DFT (PBEsol) run on α-cristobalite SiO₂(101) surface with 4.9 single silanol groups per nm², band of the O-C stretch of CH3 bonded to O (the 2nd highest in wavenumber of 3 such; one mode per cell) at the reacting site after the step O-H* + Hf(OMe)4 → O-Hf(OMe)3* + MeOH, 1.6 nm² cell (remark: such values missed their lab check in r2SCAN+rVV10; the product may have lower forms) finished: harmonic wavenumber = 1105 cm-1
PBEsol at r2SCAN's lattice run on diamond cubic Si [Fd-3m], In on Si's site next to N on Si's site, charge 0, C3v symmetry, local vibrational mode: the only one, 2-fold degenerate finished: harmonic wavenumber (64-site cell, one k-point) = 551 cm-1
DFT (PBEsol) run on β-Si₃N₄(0001) with 6.0 NH₂/nm² and 6.0 NH/nm², band of the umbrella of CH3 bonded to N (mixed with the antisymmetric deformation of CH3 bonded to Si; 2 modes per cell) at the reacting site after the step N-H* + SiMe2(NMe2)2 → N-SiMe2(NMe2)* + HNMe2, 1.5 nm² cell (remark: such values missed their lab check in r2SCAN+rVV10; the product may have lower forms) finished: harmonic wavenumber (intensity-weighted mean) = 1383 cm-1